Formula & Space group & System & Theory & Remark & Result \\
\hline
diffusion of subsurface N toward the Si-terminated NbSi$_{2}$(10$\bar{1}$2) surface & - & 5 N adatoms per cell (4.9 nm⁻²), the most weakly bound one resurfacing from its preferred site at most 2.15 Å deep to its preferred surface site while the rest remain adsorbed & rev-vdW-DF2 + harmonic transition-state theory & not checked against measurements & lg(k/s⁻¹) at 200 °C 6.8; lg(k/s⁻¹) at 300 °C 7.9; lg(k/s⁻¹) at 400 °C 8.7 \\
gallium(III) antimonide & F$\bar{4}$3m & primary Sb recoil, one simulation of a primary knock-on atom with 4 bonds to gallium, 0 K cell of 144 atoms, launched with 14.3 eV roughly 3° off [111] and 68° from head-on toward a bonded neighbor, launch line passing 2.3 Å from the gallium atom 4.5 Å ahead & r²SCAN molecular dynamics & - & number of surviving Ga vacancies 1; number of surviving Sb vacancies 0.00; total number of atoms left in interstitial, off-lattice or antisite positions 2; number of same-species replacements 0.00; final PKA displacement 5.2 angstrom \\
amorphous In-Ga-Zn oxide (In:Ga:Zn = 2:1:2) & - & O atom (neighbours Zn at 1.96 Å (which has 4 O), Zn at 2.09 Å (4 O), In at 2.18 Å (5 O), In at 2.20 Å (5 O)), defect-free, quenched sample 5 & LAK ΔSCF on r²SCAN geometries & not checked against measurements; a learned potential made the glass & ΔBE(O 1s) relative to the O mean in the defect-free film -0.21 eV \\
zircon-type hafnium(IV) silicate & - & interstitial H atom paired with an Al-on-Si substitution, charge -1, spin 1/2, about C1 symmetry, nucleus: O with 1 Al at 1.75 Å, 1 H at 1.90 Å and 2 Hf at 2.04 to 2.20 Å, 1.9 Å from the atom with the most spin & hybrid DFT (HSE06) & this charge is never the stable one & integrated p spin density inside the atomic PAW sphere 0.098 electrons \\
a 4-atom Pd cluster on α-cristobalite SiO2(101) with 2.4 OSiMe3 and 2.4 OH per nm² & - & lowest heaped or upright form & r²SCAN+rVV10 & may include a change of the surface itself; an atom lies within the surface & smallest Pd-Pd separation within the cluster 2.52 angstrom; shortest distance to a surface H atom 2.02 angstrom; net atomic charge summed over the cluster, Bader method 0.05 e; Hirshfeld net spin population N↑ − N↓ of the cluster 1.9 Bohr magnetons; cluster–support adhesion energy, E$_{adh}$ (gas-phase cluster fixed in the adsorbed geometry as reference, positive for binding) 2.37 eV \\
gold dialuminide & Fm$\bar{3}$m & interstitial S atom, energetically preferred kick-out site, S on the Au site with the Au atom pushed off-lattice, S coordinated by 4 Al, H$_{2}$S as S source, H$_{2}$ as by-product & r²SCAN+rVV10 on rescaled r²SCAN geometries & not checked against measurements; the lowest interstitial has a host atom off its site, which may take a high barrier to reach; in the undisturbed crystal it would dissolve less, bind to vacancies more strongly and perhaps move faster & solution energy without ZPE correction 1.70 eV; ZPE-corrected solution energy (ZPE from r2SCAN) 1.61 eV \\
Al$_{3}$Ni$_{2}$ & P$\bar{3}$m1 & interstitial F atom, F$_{2}$ partial pressure of 1 bar, provided no compound precipitates & RPBE on rescaled r²SCAN geometries & not checked against measurements; beyond the dilute limit, so only a formal value & common logarithm of the equilibrium F-to-host atom ratio in solid solution at 100 °C 24.6; common logarithm of the equilibrium F-to-host atom ratio in solid solution at 400 °C 11.9; common logarithm of the equilibrium F-to-host atom ratio in solid solution at 800 °C 6.1 \\
gallium monoarsenide & - & Ga-on-As antisite defect paired with a B-on-Ga substitution, charge +1, spin 1/2, about Cs symmetry, nucleus: Ga with 1 B at 2.09 Å and 2 Ga at 2.57 Å, part of the defect and with the most spin & r²SCAN on HSE06 geometries & probably depends on the cell's size & spin density integrated over the atom's Voronoi cell 0.210 electrons \\
hydroxylated monoclinic HfO2(-111), with 2.3 terminal OH and 2.3 bridging OH per nm² & - & Br atom (bonded to Si, and to Hf of the surface; one of 2 alike) of intact adsorbed SiBr4, coverage 0.76 per nm² & PBEsol ΔSCF on r²SCAN+rVV10 geometries & not checked against measurements; partly dissociated, with a bond stretched by over 18%; at best metastable, as a reacted form is lower & Br 3d5/2 binding energy shift relative to Br bonded to Si in gas-phase SiBr$_{4}$ -2.40 eV \\
[Ag(C$_{10}$H$_{12}$N$_{2}$O$_{8}$)(H$_{2}$O)]3- (solvent: water) & - & roughly trigonal bipyramidal, singlet, ligand bound by 2 amine N and 2 carboxyl O; ligand, in any protonation state: ethylenediaminetetraacetate & ωB97M-V/SMD//B3LYP-D4 with no outer waters & - & net atomic charge of silver from intrinsic atomic orbitals 0.70 e; intrinsic atomic orbital charge on the ethylenediaminetetraacetate ligand -3.58 e; net IAO charge on the coordinated water molecule -0.11 e; net atomic charge of the most positive H from IAO population analysis 0.375 e \\
gallium mononitride & P6$_{3}$mc & substitutional Cu on the Ga site at a pure-edge threading dislocation (b = a), Burgers vector 1/3⟨11-20⟩, line along [0001], glide plane (1-100), core structure: 8 ring, one defect per 10.4 Å of line & HSE06 on r²SCAN geometries & the same calculation in r2SCAN missed its lab check in Si; the clean core has a lower form, which was corrected for & dislocation binding energy of the defect with charge -1, positive if attractive 1.50 eV; dislocation binding energy of the defect with charge 0, positive if attractive 1.79 eV; dislocation binding energy of the defect with charge -2, positive if attractive 1.91 eV \\
TiN & Fm-3m & cleavage through a sheet of Ru on Ti sites in the (100) plane, 2.79 Ru per nm² or 1 per 4 primitive cells of the plane, neutral cell, cut between atomic planes 2.12 Å apart, with Ti and N outermost on both sides & DFT (r2SCAN) & - & cohesive stress at a rigid separation of 0.25 Å 28.7 GPa; cohesive stress at a rigid separation of 0.37 Å 30.7 GPa; cohesive stress at a rigid separation of 0.45 Å 30.1 GPa; cohesive stress at a rigid separation of 0.65 Å 24.7 GPa; cohesive stress at a rigid separation of 0.9 Å 16.5 GPa; cohesive stress at a rigid separation of 1.4 Å 7.15 GPa \\
Be solute at the Cu(111)∥bcc-Ta(110) CSL interface & - & most compressed Cu site substituted, 0.78 nm² of interface per solute atom, supercell of 14:10 surface unit cells, rotated 10.2°, strain on Ta 3.1% and -2.7% & DFT (r2SCAN) & not checked against measurements; an idealized interface, with no sites tried inside the Ta & E$_{seg}$ relative to a substitutional site in bulk Cu (negative if bound) -0.07 eV \\
amorphous oxide of Ga and Zn in the atomic ratio 1:2 & - & O atom (neighbours Zn at 1.82 Å (which has 3 O), Zn at 1.93 Å (4 O), Zn at 1.95 Å (5 O); 3.61 Å from the defect) at an O vacancy (charge +2; the missing O was bonded to 2 Ga and 2 Zn; nearest metals Zn at 2.1 Å, Ga at 2.5 Å, Ga at 2.6 Å, Ga at 2.6 Å and Zn at 2.7 Å) & LAK ΔSCF on r²SCAN geometries & not checked against measurements; a learned potential made the glass; without the cell's charged background, about 0.2 eV higher per unit of positive charge & ΔBE(O 1s) relative to the O mean in the defect-free film -0.95 eV \\
anatase titanium(IV) oxide & I4$_{1}$/amd & Ni-on-Ti substitution, charge +1, spin 1/2, about Cs symmetry, nucleus: Ni with 6 O at 1.84 to 1.88 Å, part of the defect, 1.84 Å from the atom with the most spin & r²SCAN on HSE06 geometries & transition-metal guests' couplings missed their lab check; a lower, rearranged state exists & isotropic component of the nickel-61 hyperfine tensor 18.8 MHz; ⁶¹Ni anisotropic hyperfine coupling (A$_{∥}$ − A$_{iso}$)/2 4.45 MHz \\
In-Ga-Zn oxide (amorphous, 5:1:6 metal atomic ratio) & - & Zn atom (bonded to 4 O; 3.77 Å from the defect) at an O vacancy (charge 0; the missing O was bonded to 2 In and 1 Ga; nearest metals In at 1.6 Å, Ga at 1.7 Å, In at 2.4 Å, Zn at 3.3 Å and In at 3.6 Å) & DFT (r2SCAN) & such values missed their lab check; a learned potential made the glass; it may ionize in a larger cell & nuclear quadrupole coupling constant C_Q of ⁶⁷Zn -22.2 MHz; η$_{Q}$ 0.41 \\
transition state of the gas-phase abstraction Rh(Me-amd)(CO)2 + Cl → Rh(CH3NC(CH2)NCH3)(CO)2 + HCl & - & doublet path; Me-amd: N,N'-dimethylacetamidinate & ωB97X-D3(BJ) & - & imaginary frequency magnitude 910 1/cm; Σq_Hirshfeld (atoms of reactant 1) 0.42 e; excess of spin-up over spin-down electrons on the first reactant's atoms 1.02 \\
six-coordinate site of α-AlF$_{3}$(01$\bar{1}$2) & - & ligand transfer F* + AlCl(CH3)2 → Cl* + AlF(CH3)2, which hands Cl to a top Al atom (originally bonded to 6 F; already with 2 Cl in place of as many F), A = 1.92 nm² per surface cell & RPBE//r²SCAN+rVV10 & not checked against measurements; the ligand ends on another atom & reaction energy at infinite separation of both reactants and products 0.24 eV \\
•As≡Ga2Al dangling bond with an added H, near the Al$_{2}$O$_{3}$/GaAs(001) interface with As termination & - & in GaAs, 1.0 Å from the lower As-terminated GaAs(001)/Al$_{2}$O$_{3}$ interface (no. 2) & HISS & one site in one model; a lower structure may be missing; not checked against measurements & E$_{pass}$ (vs. H$_{2}$ molecules, E$_{F}$ at GaAs midgap, exothermic if negative) 0.36 eV \\
thermal ALD of NiSi on Ni/Si-terminated NiSi(010) (axes b < a < c) from Ni(EtCp)2, then SiH2I2 & - & doses: 10 Pa for 2 s then 100 Pa for 10 s, with 5 s purges & a mean-field microkinetic model on rev-vdW-DF2 (worse than guessing on published processes) & this model missed its lab check; growth from the precursor alone may be false; the model has no sink for the precursor's carbon, so any that stays limits growth; some by-products' volatility is assumed; self-limited growth, off the film's composition, with solid SiC favoured & net growth per cycle of nickel at a deposition temperature of 400 °C 0.17 atoms/nm²; net growth per cycle of silicon at a deposition temperature of 400 °C 0.34 atoms/nm² \\
Ta-doped Σ7 (321)[$\bar{1}$11] symmetric tilt grain boundary of fcc Rh & - & Rh-site substitution, solute areal density 3.7 nm⁻² & r²SCAN + Landauer transport & this method missed its lab check on pure metals' clean boundaries; may not be converged & increase in resistance-area product over the clean boundary 0.124 fΩ m²; area-specific resistance 0.628 fΩ m²; mean probability of electron backscattering at the interface 59.2 %; Landauer conductance divided by cross-sectional area 0.9431 ×10¹⁵ S/m² \\
CH$_{3}$C(O)O* + O* → CH$_{2}$C(O)O* + OH* on Ir(100) & - & - & harmonic transition-state theory on optB88-vdW//rev-vdW-DF2 & the same calculation in rev-vdW-DF2 missed its lab check on barriers; the barrier may be too low, as DFT didn't follow the whole path; a lower minimum lies just before the saddle & log10(k$_{f}$/s⁻¹) at 200 °C, per site at unit coverages -0.2; log10(k$_{f}$/s⁻¹) at 300 °C, per site at unit coverages 1.8; log10(k$_{f}$/s⁻¹) at 400 °C, per site at unit coverages 3.2 \\
monoclinic ZrO2 & P21/c & Sc on Zr's site next to Sc on Zr's site, charge -1, spin 1/2, about C1 symmetry, nucleus: O with 3 Zr at 2.05 to 2.20 Å, 2.72 Å from the atom with the most spin & r²SCAN on HSE06 geometries & this charge is never the stable one & quadrupolar coupling constant χ of oxygen-17 -1.46 MHz; spin density integrated over the atom's Voronoi cell 0.061 electrons \\
bare WC(0001), ending in W & - & ordered monolayer of the phosphonic acid C6H7O3P (R-PO(OH)2 → RPO3H* + ½ H2, R = phenyl), Γ = 4.55 molecules nm⁻², 2/cell & rev-vdW-DF2 & this kind of calculation missed its lab check & height of the monolayer's topmost atom above that of the uncoated surface, excluding hydrogen atoms 7.3 angstrom \\
fluorite calcium difluoride & - & diffusion of the Mg$_{Ca}$-Vac$_{Ca}$ complex, path: the lowest for long-range travel, charge -2 & hybrid DFT (HSE06) & not checked against measurements & activation barrier for hopping 1.56 eV; pressure derivative of the migration barrier, dE_m/dP 13.3 Å3; rate of change of the diffusion barrier with equibiaxial tensile strain in the (001) plane, lowest value over orientations -170 meV/%; dE_m/dε for in-plane biaxial strain, (001) plane (ε > 0 in tension, max. over orientations) -20 meV/%; minimum strain derivative of the migration barrier over orientations, uniaxial stress along [110] (tensile strain positive) -81 meV/%; max. dE_m/dε over orientations (uniaxial stress ∥ [110], tensile ε > 0) 70 meV/% \\
P_1 on Ru(0001) & - & - & transition-state theory on r²SCAN+rVV10 & this method missed its lab check on barriers & adatom hop rate per path along the easy diffusion direction at 25 °C 31000 s⁻¹; adatom hop rate per path along the easy diffusion direction at 100 °C 1.4e+06 s⁻¹; adatom hop rate per path along the easy diffusion direction at 250 °C 1.2e+08 s⁻¹; adatom hop rate per path along the easy diffusion direction at 400 °C 1.3e+09 s⁻¹ \\
oxygen interstitial close to the amorphous HfO$_{2}$/amorphous In$_{2}$O$_{3}$ interface & - & distance to interface 2 = 2.3 Å, in a-In$_{2}$O$_{3}$, local coordination 1 In + 1 O at q = +2, 3 In at q = -2 & hybrid DFT (HSE06) & one site in one model & net spin magnetic moment in charge state +1 1 Bohr magnetons; shortest bond length of the O atom, to O, charge state +1 1.300 angstrom; q$_{IAO}$(O), charge state +1 -0.21 e; Hirshfeld spin population of the most spin-polarized atom, O, charge state +1 0.48 Bohr magnetons \\
breakdown of surface-bound AlH(CH$_{3}$)$_{2}$ to adsorbed AlH(CH$_{3}$) and CH$_{3}$ fragments on Al-terminated θ-CuAl$_{2}$(001) precovered with 6.8 × 10¹⁴ I atoms/cm² & - & lateral cell area: 1.46 nm² & harmonic transition-state theory on r²SCAN+rVV10//rev-vdW-DF2 & the same calculation in rev-vdW-DF2 missed its lab check on clean surfaces' barriers; the surface itself rearranges; an adsorbed state may be short-lived & log10 k$_{fwd}$ (s⁻¹) at 200 °C 1.8; log10 k$_{fwd}$ (s⁻¹) at 300 °C 3.6; log10 k$_{fwd}$ (s⁻¹) at 400 °C 4.8 \\
amorphous oxide of In and Ga in the atomic ratio 2:1 & - & O atom (bonded to 3 In and 1 Ga; 3.90 Å from the defect) at an O vacancy (charge +2; the missing O was bonded to 2 In and 1 Ga; nearest metals Ga at 2.0 Å, In at 2.2 Å, In at 2.6 Å, In at 3.0 Å and Ga at 3.4 Å) & DFT (r2SCAN) & such values missed their lab check; a learned potential made the glass & ¹⁷O quadrupole coupling C_Q (eQV_zz/h) -2.45 MHz; η$_{Q}$ 0.52 \\
MgZnO2 & Pmc21 & Ga on Zn's site, an ordered alloy & DFT (r2SCAN) & - & Bader charge on Ga for defect charge state q = +1 1.91 e \\
vacant Ge site near the boundary between Al$_{2}$O$_{3}$ and a Ge(001) substrate & - & Al$_{2}$O$_{3}$/Ge(001) interface 1 at the upper face of the Ge, 4.7 Å deep in Ge, site with Ge coordination number 4 & hybrid DFT (HSE06) & one site in one model; not converged with the cell's size; this method missed its lab check & effective correlation energy U for defect charge q = 0 0.41 eV; effective correlation energy U for defect charge q = -1 -0.17 eV; effective correlation energy U for defect charge q = -2 0.67 eV \\
polar orthorhombic ZrO$_{2}$ (space group 29) with cation-site In at 6.25% and compensating O vacancies on 1.56% of the O sublattice & - & -2% biaxial strain relative to the polar phase's (111) plane, lowest-energy orientation for this phase, one Zr$_{30}$In$_{2}$O$_{63}$ SQS cell & r²SCAN+rVV10 & not checked against measurements & shortest lattice parameter of the pseudocubic cell 5.043 angstrom; b$_{pc}$ (a$_{pc}$ ≤ b$_{pc}$ ≤ c$_{pc}$) 5.062 angstrom; longest pseudocubic lattice constant 5.231 angstrom \\